Simulation summary

Formula  Space group  System  Theory  Result
Na₃AsSe₃  P2₁3  -  r2SCAN  formation energy -1.0 eV/atom
C4S6  P21/c  (001) surface  r2SCAN+rVV10  surface energy 0.2 J/m2